Formula; Space group; Theory; Result
erbium iridium boride (ErIr3B2); P6/mmm, no. 191; r2SCAN meta-GGA; "electric field gradient (EFG) Vzz at iridium nuclei 17.0 ×10²¹ V/m²; ηQ(Ir) 0.49; magnitude of the Ir quadrupole coupling constant 335 MHz; position of the highest-frequency peak in the iridium NQR spectrum 174 MHz; electric field gradient (EFG) Vzz at boron nuclei -0.33 ×10²¹ V/m²"
K2Nd2IrO7; R-3c; r2SCAN meta-GGA; "electric field gradient (EFG) Vzz at iridium nuclei 6.21 ×10²¹ V/m²; ηQ(Ir) 0.03"
intermetallic YPtAu2; I4/mmm, no. 139; r2SCAN meta-GGA; "electric field gradient (EFG) Vzz at platinum nuclei -24.3 ×10²¹ V/m²; ηQ(Pt) 0.00; electric field gradient (EFG) Vzz at gold nuclei -0.66 ×10²¹ V/m²; ηQ(Au) 0.00"
yttrium aluminum germanide (Y5AlGe2); I4/mcm, no. 140; r2SCAN meta-GGA; electric field gradient (EFG) Vzz at aluminum nuclei -0.27 ×10²¹ V/m²